| compound | symmetry | system | method | remark | result |
|---|---|---|---|---|---|
| Cu2AlGaO4 (copper aluminum gallium oxide) | R-3m, no. 166 | - | GAM | doubtful | hole mass (harmonic mean over directions) 2.918 m_e |
| CdGa2SiO6 | P-6m2 | - | PBEsol | doubtful: it includes the strain energy of another functional's geometry | formation energy -1.53 eV/atom |
| TiNbCo3Al3 intermetallic | Pmm2, no. 25 | - | PET-OMat-S (machine-learned potential) | without LO-TO splitting | highest zone-center phonon 385 cm-1 |
| TaNb2Mn3 | I4/mmm | I4/mmm order with 67% unlike pairs | MS-PBEl | - | density of states within about 0.4 eV of the Fermi level 0.324 states/eV per atom |